compound; system; method; remark; result
a-InGaZnO4 cooled at a rate of 3 × 10¹² K/s; "In atom (neighbours O at 2.04, 2.11, 2.20 and 2.27 Å; nearest metal In at 3.09 Å; 2.08 Å from the defect) with the most spin in its sphere at an O vacancy (charge +1; the missing O was bonded to 3 In; nearest metals In at 2.1 Å, In at 2.2 Å, In at 2.3 Å, Zn at 2.9 Å and Ga at 3.4 Å)"; LAK on r2SCAN geometries; "a learned potential made the glass; this form is never the stable one in HSE06"; "local s spin magnetization inside the PAW sphere 0.086 electrons; atomic p spin population (PAW sphere) 0.049 electrons; d spin density integrated over the atom's PAW sphere 0.004 electrons"
a-In–Ga–Zn–O with cation ratio In:Ga:Zn = 2:1:1; "In atom (neighbours O at 2.05, 2.07, 2.10, 2.10 and 2.34 Å; nearest metal Ga at 3.12 Å; 5.44 Å from the defect) at an O vacancy (charge +1; the missing O was bonded to 3 In and 1 Zn; nearest metals Zn at 1.9 Å, In at 2.0 Å, In at 2.4 Å, In at 2.7 Å and Zn at 3.5 Å)"; r²SCAN; "a learned potential made the glass; this form is never the stable one in HSE06"; "local s spin magnetization inside the PAW sphere 0.002 electrons; atomic p spin population (PAW sphere) 0.001 electrons; d spin density integrated over the atom's PAW sphere 0.000 electrons"
amorphous Ga-Zn oxide (Ga:Zn = 1:2); "Ga atom (neighbours O at 1.83, 1.85, 1.87 and 1.87 Å; nearest metal Zn at 2.82 Å; 4.46 Å from the defect) at an O vacancy (charge +1; the missing O was bonded to 1 Ga and 3 Zn; nearest metals Ga at 1.6 Å, Zn at 2.0 Å, Zn at 2.2 Å, Zn at 2.3 Å and Zn at 3.2 Å)"; r²SCAN; "a learned potential made the glass; this form is never the stable one in HSE06"; "local s spin magnetization inside the PAW sphere 0.004 electrons; atomic p spin population (PAW sphere) 0.004 electrons; d spin density integrated over the atom's PAW sphere 0.001 electrons"
amorphous In-Ga-Zn oxide (In:Ga:Zn = 1:1:4); "In atom (neighbours O at 2.07, 2.12, 2.13, 2.16 and 2.29 Å; nearest metal Zn at 3.11 Å; 5.38 Å from the defect) at an O vacancy holding one H (charge 0; as H on metal; the missing O was bonded to 2 Ga and 2 Zn; nearest metals Zn at 1.4 Å, Ga at 1.9 Å, Ga at 2.3 Å, Zn at 2.6 Å and Zn at 3.0 Å)"; HSE06 on r2SCAN geometries; "a learned potential made the glass; this form is never the stable one in HSE06"; "local s spin magnetization inside the PAW sphere -0.001 electrons; atomic p spin population (PAW sphere) -0.002 electrons; d spin density integrated over the atom's PAW sphere 0.000 electrons"
amorphous In-Ga mixed oxide with a molar In-to-Ga ratio of 2:1; "O atom (neighbours In at 2.08 Å (which has 4 O), In at 2.09 Å (6 O), Ga at 2.21 Å (6 O), In at 2.60 Å (7 O); 3.53 Å from the defect) at an O vacancy (charge +1; the missing O was bonded to 2 In and 2 Ga; nearest metals In at 1.8 Å, Ga at 2.0 Å, In at 2.3 Å, Ga at 2.8 Å and Ga at 3.4 Å)"; HSE06 on r2SCAN geometries; "a learned potential made the glass; it may ionize in a larger cell; this form is never the stable one in HSE06"; "local s spin magnetization inside the PAW sphere 0.003 electrons; atomic p spin population (PAW sphere) 0.042 electrons"
amorphous In-Ga-Zn oxide (In:Ga:Zn = 1:3:2); "O atom (neighbours Ga at 1.82 Å (which has 3 O), Ga at 1.88 Å (5 O), Zn at 2.22 Å (5 O); 3.01 Å from the defect) at an O vacancy (charge +1; the missing O was bonded to 1 In and 2 Ga; nearest metals Ga at 1.8 Å, Ga at 1.9 Å, In at 2.7 Å, Zn at 3.4 Å and In at 3.5 Å)"; r²SCAN; "a learned potential made the glass; this form is never the stable one in HSE06"; "local s spin magnetization inside the PAW sphere 0.007 electrons; atomic p spin population (PAW sphere) 0.061 electrons"
amorphous In-Ga-Zn oxide (In:Ga:Zn = 1:1:2); "O atom (neighbours Ga at 1.87 Å (which has 4 O), Zn at 1.95 Å (4 O), Zn at 2.06 Å (4 O), Zn at 2.31 Å (4 O); 2.41 Å from the defect) at interstitial H (charge 0; as H on metal; nearest metals Zn at 1.7 Å, In at 2.2 Å, Zn at 2.4 Å, Zn at 2.6 Å and Zn at 3.2 Å)"; r²SCAN; "a learned potential made the glass; the structure isn't a minimum in HSE06; this form is never the stable one in HSE06"; "local s spin magnetization inside the PAW sphere 0.006 electrons; atomic p spin population (PAW sphere) 0.109 electrons"
amorphous-phase Ga2O3; "Ga atom (neighbours O at 1.83, 1.83, 1.86 and 1.88 Å; nearest metal Ga at 2.87 Å; 3.99 Å from the defect) at interstitial H (charge 0; as a hydroxyl; nearest metals Ga at 2.1 Å, Ga at 2.5 Å, Ga at 2.6 Å, Ga at 3.0 Å and Ga at 3.0 Å)"; LAK on r2SCAN geometries; "a learned potential made the glass; it may ionize in a larger cell; this form is never the stable one in HSE06"; "local s spin magnetization inside the PAW sphere 0.004 electrons; atomic p spin population (PAW sphere) 0.002 electrons; d spin density integrated over the atom's PAW sphere 0.001 electrons"
amorphous In-Ga-Zn oxide (In:Ga:Zn = 5:1:6); "Zn atom (neighbours O at 1.98, 2.00, 2.02 and 2.07 Å; nearest metal Zn at 2.71 Å; 1.96 Å from the defect) at an O vacancy (charge +1; the missing O was bonded to 1 In, 1 Ga and 2 Zn; nearest metals Ga at 1.9 Å, In at 2.0 Å, Zn at 2.0 Å, Zn at 2.8 Å and Zn at 2.9 Å)"; HSE06 on r2SCAN geometries; "a learned potential made the glass; it may ionize in a larger cell; this form is never the stable one in HSE06"; "local s spin magnetization inside the PAW sphere 0.008 electrons; atomic p spin population (PAW sphere) 0.010 electrons; d spin density integrated over the atom's PAW sphere 0.009 electrons"
amorphous In-Ga-Zn oxide (In:Ga:Zn = 4:2:3); "O atom (neighbours In at 2.12 Å (which has 6 O), In at 2.15 Å (4 O), In at 2.16 Å (5 O), In at 2.27 Å (6 O); 2.86 Å from the defect) at an O vacancy (charge +1; the missing O was bonded to 2 In and 1 Zn; nearest metals In at 2.0 Å, Zn at 2.1 Å, In at 2.2 Å, Ga at 3.5 Å and In at 3.5 Å)"; r²SCAN; "a learned potential made the glass; it may ionize in a larger cell; this form is never the stable one in HSE06"; "local s spin magnetization inside the PAW sphere 0.006 electrons; atomic p spin population (PAW sphere) 0.031 electrons"
a-In–Ga–Zn–O with cation ratio In:Ga:Zn = 1:3:6; "O atom (neighbours Ga at 1.90 Å (which has 3 O), Ga at 1.91 Å (4 O), Zn at 2.03 Å (4 O), Zn at 2.36 Å (4 O); 2.59 Å from the defect) at an O vacancy (charge +1; the missing O was bonded to 2 Ga and 1 Zn; nearest metals Ga at 1.7 Å, Ga at 1.7 Å, Zn at 2.0 Å, Zn at 3.1 Å and Zn at 3.5 Å)"; LAK on r2SCAN geometries; "a learned potential made the glass; this form is never the stable one in HSE06"; "local s spin magnetization inside the PAW sphere 0.009 electrons; atomic p spin population (PAW sphere) 0.042 electrons"
amorphous In-Ga mixed oxide with a molar In-to-Ga ratio of 1:2; "Ga atom (neighbours O at 1.80, 1.84, 1.84 and 1.88 Å; nearest metal Ga at 2.95 Å; 2.62 Å from the defect) at interstitial H (charge 0; as H on metal; nearest metals Ga at 2.1 Å, Ga at 2.5 Å, In at 2.5 Å, Ga at 2.6 Å and Ga at 3.1 Å)"; HSE06 on r2SCAN geometries; "a learned potential made the glass; this form is never the stable one in HSE06"; "local s spin magnetization inside the PAW sphere -0.001 electrons; atomic p spin population (PAW sphere) -0.002 electrons; d spin density integrated over the atom's PAW sphere -0.001 electrons"
amorphous Ga-Zn mixed oxide with a molar Ga-to-Zn ratio of 5:1; "O atom (neighbours Ga at 1.84 Å (which has 4 O), Ga at 1.86 Å (4 O), Zn at 2.00 Å (4 O); H at 2.29 Å; 2.3 Å from the defect) at interstitial H (charge 0; as H on metal; nearest metals Zn at 1.9 Å, Ga at 2.2 Å, Ga at 2.8 Å, Ga at 2.9 Å and Ga at 3.0 Å)"; HSE06 on r2SCAN geometries; "a learned potential made the glass; this form is never the stable one in HSE06"; "local s spin magnetization inside the PAW sphere 0.007 electrons; atomic p spin population (PAW sphere) 0.070 electrons"
amorphous In-Zn mixed oxide with a molar In-to-Zn ratio of 1:2; "O atom (neighbours Zn at 2.00 Å (which has 4 O), Zn at 2.03 Å (5 O), Zn at 2.04 Å (4 O), In at 2.19 Å (5 O); 2.38 Å from the defect) with the most spin in its sphere at interstitial H (charge 0; as H on metal; nearest metals Zn at 1.7 Å, Zn at 1.8 Å, Zn at 2.5 Å, Zn at 3.1 Å and In at 3.3 Å)"; HSE06 on r2SCAN geometries; "a learned potential made the glass; the structure isn't a minimum in HSE06; this form is never the stable one in HSE06"; "local s spin magnetization inside the PAW sphere 0.006 electrons; atomic p spin population (PAW sphere) 0.237 electrons"
a-In–Ga–Zn–O with cation ratio In:Ga:Zn = 2:1:3; "In atom (neighbours O at 2.08, 2.13, 2.13, 2.15 and 2.33 Å; nearest metal Zn at 2.99 Å; 5.32 Å from the defect) at an O vacancy (charge +1; the missing O was bonded to 2 In, 1 Ga and 1 Zn; nearest metals In at 1.9 Å, Zn at 2.2 Å, Ga at 2.3 Å, In at 2.8 Å and Zn at 3.7 Å)"; LAK on r2SCAN geometries; "a learned potential made the glass; this form is never the stable one in HSE06"; "local s spin magnetization inside the PAW sphere 0.001 electrons; atomic p spin population (PAW sphere) 0.001 electrons; d spin density integrated over the atom's PAW sphere 0.000 electrons"
amorphous Ga-Zn mixed oxide with a molar Ga-to-Zn ratio of 1:5; "H atom (neighbours Zn at 1.82 Å (which has 2 O), Zn at 1.83 Å (3 O), Zn at 1.86 Å (3 O); nearest O at 2.83 and 2.91 Å) at an O vacancy holding one H (charge 0; as H on metal; the missing O was bonded to 4 Zn; nearest metals Zn at 1.8 Å, Zn at 1.8 Å, Zn at 2.2 Å, Zn at 2.7 Å and Zn at 3.3 Å)"; LAK on r2SCAN geometries; "a learned potential made the glass; it may ionize in a larger cell; this form is never the stable one in HSE06"; local s spin magnetization inside the PAW sphere 0.002 electrons
amorphous In-Ga-Zn oxide (In:Ga:Zn = 3:2:1); "In atom (neighbours O at 2.05, 2.06, 2.07 and 2.08 Å; nearest metal Ga at 3.31 Å; 4.29 Å from the defect) at an O vacancy (charge +1; the missing O was bonded to 3 In; nearest metals In at 2.1 Å, In at 2.4 Å, In at 3.2 Å, In at 3.3 Å and Ga at 3.5 Å)"; r²SCAN; "a learned potential made the glass; it may ionize in a larger cell; this form is never the stable one in HSE06"; "local s spin magnetization inside the PAW sphere 0.011 electrons; atomic p spin population (PAW sphere) 0.002 electrons; d spin density integrated over the atom's PAW sphere 0.000 electrons"
a-In–Ga–Zn–O with cation ratio In:Ga:Zn = 1:2:1; "In atom (neighbours O at 2.03, 2.12, 2.19 and 2.20 Å; nearest metal Ga at 3.16 Å; 3.3 Å from the defect) with the most spin in its sphere at an O vacancy holding one H (charge 0; as H on metal; the missing O was bonded to 1 In and 2 Ga; nearest metals Ga at 1.9 Å, In at 2.1 Å, Ga at 2.6 Å, Zn at 2.7 Å and In at 3.3 Å)"; LAK on r2SCAN geometries; "a learned potential made the glass; this form is never the stable one in HSE06"; "local s spin magnetization inside the PAW sphere 0.076 electrons; atomic p spin population (PAW sphere) 0.088 electrons; d spin density integrated over the atom's PAW sphere 0.007 electrons"